Simulation summary

Task: estimate the r2SCAN result for Ba$_{3}$Mg$_{2}$Ga$_{4}$ (#12).
Answer: net spin moment 0.0 Bohr magnetons per atom

Task: estimate the HSE06+SOC result for the GaAs–AlP$_{0.4375}$Sb$_{0.5625}$ heterointerface on a (001) GaAs substrate (remark: the electron barrier from the first layer into the second and hole barrier from the first layer into the second missed their lab checks).
Answer: barrier height for electrons going from GaAs to AlP$_{0.4375}$Sb$_{0.5625}$ -0.077 eV and barrier height for holes going from GaAs to AlP$_{0.4375}$Sb$_{0.5625}$ -0.151 eV